First-principles data

According to r²SCAN, Pb dopant on the Si lattice site at the Shockley partial with 90° between its line and Burgers vector in Si [No. 227] (Burgers vector 1/6⟨112⟩, line along ⟨110⟩, glide plane (111), core structure: glide set, with the double-period reconstruction, one defect per 15.4 Å of line) (remark: this method missed its lab check) has a defect–dislocation binding energy at EF = EV + 0.07 eV, positive for attraction of 0.62 eV and a defect–dislocation binding energy at EF = EV + 0.59 eV, positive for attraction of 0.62 eV.